Simulation summary

Within r2SCAN+rVV10, As₂SeS₂ in P2₁/c is found to have an energy of formation of -0.17 eV/atom.
KClF₄ in I4/mcm was studied in r2SCAN+rVV10, where its energy of formation equals -1.60 eV/atom.